Simulation summary

PbGeSe2Te, 2D sheet, parallel bilayer, Se-on-Pb stacking; rVV10 (remark: doubtful); work function: 5.84 eV
TaS2, 2D sheet, bilayer, 0° twist, S at the hollow site; PBE+D3(BJ); work function: 5.94 eV
HfSeTe, 2D sheet; PBE+D3(BJ); work function: 4.76 eV
MoSTe, 2D sheet, parallel bilayer, S-on-Te stacking; optB88-vdW (remark: doubtful); work function: 3.64 eV
GeSb2Se4, sheet, two layers, parallel, Se over Ge; rev-vdW-DF2 (remark: doubtful); work function: 5.79 eV
HfSTe, 2D sheet, 180°-twisted bilayer, Te-on-Hf stacking; optB86b-vdW (remark: doubtful); work function: 4.97 eV
GeBi2SeTe3, sheet, two layers, parallel, Se over Te; LDA (remark: doubtful); work function: 4.37 eV
ScSbSe2Te, sheet, two layers, parallel, Te over a deeper Se; PBE+D3(BJ) (remark: doubtful); work function: 3.83 eV
GeSb2STe3, 2D sheet, 180°-twisted bilayer, Te-on-Sb stacking; LDA (remark: doubtful: the k-mesh, or the interpolation on it, may be too coarse); work function: 4.47 eV
C, 2D sheet, parallel bilayer, C-on-C stacking; WC (remark: doubtful); work function: 4.34 eV
Pt3Se4Te2, 2D sheet; r2SCAN (remark: doubtful); work function: 5.29 eV
GeSe2, 2D sheet, bilayer, one layer rotated by 180°, Se over deeper-lying Se; PBE+D3(BJ); work function: 5.52 eV
BiInPBr, 2D sheet, 180°-twisted bilayer, Bi-on-In stacking; r²SCAN+D3(BJ) (remark: doubtful); work function: 5.11 eV
TaSe2, 2D sheet, bilayer, one layer rotated by 180°, Se at the hollow site; r²SCAN+rVV10; work function: 5.61 eV
SnSiCS, 2D sheet, 180°-twisted bilayer, Sn-on-S stacking; LAK (remark: doubtful); work function: 3.29 eV
SnTe2, sheet, two layers, turned 180°, Te over Sn; r²SCAN+D3(BJ) (remark: doubtful); work function: 5.13 eV